Computed values

We ran r²SCAN+rVV10 on (3-aminopropyl)triethoxysilane adsorbed on amorphous SiO2 with 4.1 OH per nm² (adsorbed without dissociation, 0.69/nm²) (remark: this method missed its lab check; one small patch, and a learned potential made the glass; the surface is metastable, as it has a lower form) and found that its energy of adsorption, negative when adsorption is favorable is -1.84 eV.